Computed values

HSE06 hybrid DFT predicts that Al on Hf's site next to Y on Hf's site in HfO2 (Pca21) (charge -1, spin 1/2, about C1 symmetry, nucleus: O with 1 Al at 1.90 Å, 1 Hf at 2.29 Å and 1 Y at 2.56 Å, with the most spin) (remark: this charge is never the stable one; the electron may be partly the host's own) has a net p spin on the atom (in its PAW sphere) of 0.583 electrons.